DD-PBE0 on HSE06 geometries run on aluminium nitride, pair made of titanium substituting for aluminum and zirconium substituting for aluminum, net charge -1, electron spin 1/2, roughly Cs local symmetry (remark: the ground state is unsure) finished: total aluminum spin population = 0.21 electrons, total nitrogen spin population = 0.26 electrons, total titanium spin population = 0.11 electrons, total zirconium spin population = 0.42 electrons
hybrid DFT (HSE06) run on α-Al2O3 [R-3c], Ga on Al's site next to N on O's site, charge 0, spin 1/2, about C1 symmetry finished: total aluminum spin population = 0.03 electrons, total gallium spin population = 0.00 electrons, total nitrogen spin population = 0.81 electrons, total oxygen spin population = 0.15 electrons